Computed values

| Crystal | Space group | Theory | Frequency of the lowest Γ-point optical mode (negative values denote imaginary frequencies) [1/cm] |
|---|---|---|---|
| CsAgC2 | P4/mmm | SevenNet-l3i5 (machine-learned potential) | 56.42 |